Simulation summary

| Formula | Symmetry | System | Method | Remark | Defect formation energy [eV] |
|---|---|---|---|---|---|
| copper aluminum telluride (CuAlTe$_2$) | P$\bar{3}$m1 | $\mathrm{V_{Cu}}^{0}$ center, 36-atom cell, from the pure elements | PET-OMat-S (machine-learned potential) | - | -0.54 |
| BiSbSe$_2$Te | - | $\mathrm{V_{Te}}^{0}$ center (next to 4 Bi and 2 Sb) in a sheet, 20-atom cell, from the pure elements | PBEsol | - | 1.73 |
| ordered InSb$_{0.75}$As$_{0.25}$ | P$\bar{4}$3m | $\mathrm{As_{In}}^{0}$ center, 32-atom cell, from the pure elements | SevenNet-0 (machine-learned potential) | - | 0.71 |
| indium gallium aluminum nitride (InGaAlN$_3$) | P3m1 | $\mathrm{V_{N}}^{0}$ center (next to 3 Al and 1 Ga), 36-atom cell, from the pure elements | LDA | doubtful: it includes the strain energy of another functional's geometry | 5.07 |
| ordered InP$_{0.5}$As$_{0.5}$ | R3m | $\mathrm{In_{i}}^{0}$ center, 32-atom cell, from the pure elements | PET-OMat-S (machine-learned potential) | - | 2.20 |
| ordered Ba$_{0.5}$Sr$_{0.5}$F$_2$ | Pmn2$_1$ | $\mathrm{V_{F}}^{0}$ center (next to 1 Ba and 2 Sr), 24-atom cell, from the pure elements | SevenNet-l3i5 (machine-learned potential) | - | 5.77 |
| iridium molybdenum oxide (IrMoO$_5$) | Amm2 | $\mathrm{V_{Mo}}^{0}$ center, under +1.2% of biaxial strain in the (001) plane (on the ordered crystal's own axes), 28-atom cell, from the pure elements | LAK | doubtful: it includes the strain energy of another functional's geometry | 9.59 |
| ordered InSe$_{0.75}$S$_{0.25}$ | P3m1 | $\mathrm{V_{Se}}^{0}$ center (site 2 of 3), 32-atom cell, from the pure elements | PET-OMat-S+D3(BJ) (machine-learned potential) | - | 2.30 |
| NiAl intermetallic | R$\bar{3}$m | $\mathrm{H_{i}}^{0}$ center, under +1.6% of biaxial strain in the (0001) plane ({111} on the underlying cubic axes), 32-atom cell, Al-rich | PBE | - | 0.29 |
| ordered W$_{0.5}$Mo$_{0.5}$SSe | P3m1 | $\mathrm{V_{Se}}^{0}$ center (next to 3 W), 24-atom cell, from the pure elements | optB88-vdW | doubtful: it includes the strain energy of another functional's geometry | 2.47 |
| CaMg$_{14}$Nb intermetallic | P$\bar{6}$m2 | $\mathrm{Ca_{i}}^{0}$ center, 48-atom cell, from the pure elements | PET-MAD-S 1.6 (machine-learned potential) | - | 1.14 |
| ZnAl$_6$ intermetallic | R$\bar{3}$m | $\mathrm{V_{Al}}^{0}$ center (site 2 of 3), 28-atom cell, Al-rich | r²SCAN | doubtful: it includes the strain energy of another functional's geometry | 1.03 |